Simulation summary

Calculations on the (001) surface of MgY2F8 (space group C2/m) (12.9 Å film) with hybrid DFT (HSE06) yield a calculated energy gap of 8.43 eV. Calculations on a sheet of NbWS2Te2 (space group Cm) (2 layers) with DFT (LDA) yield a calculated energy gap of 0.00 eV. With hybrid DFT (HSE06), we obtain for the (11-20) surface of LiUO3 (space group R3c) (5.4 Å film) a calculated energy gap of 3.26 eV. Calculations on the (110) surface of tetragonal Ir2ZnGa (space group P4/mmm, tetragonal) (6.4 Å film) with HISS yield a calculated energy gap of 0.00 eV. Calculations on the (100) surface of tetragonal V2PtSi2 (space group P4/mbm, tetragonal) (6.2 Å film) with DFT-PBEsol yield a calculated energy gap of 0.00 eV. With DFT-PBEsol, we obtain for the (110) surface of NbRhCoGa (space group F-43m) (4.3 Å film) a calculated energy gap of 0.00 eV. Calculations on monoclinic CsRbAg6Te3S (space group Cm, monoclinic) with hybrid DFT (HSE06) yield a calculated energy gap of 2.67 eV. Calculations on tetragonal Sr2Cu2OSeF2 (space group P4mm, tetragonal) with DSH yield a calculated energy gap of 2.15 eV.